Calculated properties

r²SCAN run on titanium aluminum carbide TiAl4C4 [P-3m1, No. 164] finished: density = 3.38 g/cm³, energy above competing phases = 51 meV/atom, cohesive energy = 5.84 eV/atom, states at Fermi level = 0.14 per eV per atom